DFT results

Within r2SCAN+U+rVV10, FeScO2Br2 in Pmm2 is found to have a hole effective mass along [100] of 0.90 m₀, a hole mass along the b-axis of 1.2 m₀ and a c-axis hole effective mass of 16 m₀.